When NiPt₆Al in P4/mmm is calculated with DFT-r2SCAN, the volume is 14 Å³ per atom.
When CsLi2TlTiO4 in P-1 is calculated with r2SCAN+rVV10, the net magnetic moment is 0.0 μB per atom.
We ran r2SCAN+rVV10 on Re17OsGeAs41 in Cm and found that its formation energy is -0.1 eV per atom.
We ran DFT-r2SCAN on the (303̄4) face of Ca₆NiCu₅As₆ in P6̄2m (remark: on (30−34), next to Ca and Ni) and found that its energy of CH4's fragments side by side in r2SCAN is -0.14 eV.
When the (110) face of Ru₂ZrAl in Fm3̄m is calculated with learned potential, on a structure that it relaxed and DFT didn't, the adsorption energy of CO by a learned potential, on a structure that it relaxed and DFT didn't is -2.00 eV.
When AlNb(P2O7)2 in P21 is calculated with DFT-r2SCAN, the volume is 13 Å³ per atom.
When SrSc₃Os₂Ge in P4/nmm is calculated with DFT-r2SCAN, the bulk modulus is 86 GPa.
We ran r2SCAN+rVV10 on TaMoTe3I in Pmna and found that its exfoliation energy is 22.3 meV/Å², its depth of a free layer's highest filled level below the vacuum's is 4.67 eV, its net moment of a free layer is 0 μB per nm², its calculated excess of a free layer's least direct gap over its band gap is 0.09 eV and its calculated excess of a free layer's band gap over the crystal's is 0.36 eV.
We ran DFT-r2SCAN on Co₂₁PdAl₁₇Te₂ in P3m1 and found that its formation energy is -0.4 eV per atom.
We ran DFT-r2SCAN on the (101) face of Lu₄ZrN₄ in C2/m and found that its work function is 2.3 eV.
When NaInSe₂ in R3̄m is calculated with r2SCAN+rVV10, the density is 5.19 g/cm³, the energy above competing phases is -63 meV/atom and the cohesive energy is 3.31 eV/atom.
When Zn₁₉Hf₂₀N₄₀ in Cm is calculated with DFT-r2SCAN, the formation energy is -1.1 eV per atom.
We ran DFT-HSE06 on Be₂Ga₅P₅Se₂ in Pmn2₁ and found that its formation energy is -0.6 eV per atom.
We ran DFT-r2SCAN on BeSiAs₂ in Pmc2₁ and found that its calculated least direct gap is 1.20 eV.
We ran r2SCAN+rVV10 on PdSeS in P2₁/c and found that its formation energy is -0.3 eV per atom.
We ran r2SCAN+rVV10 on Rh2PtGeBi2 in P63/mmc and found that its net magnetic moment is 0.0 μB per atom.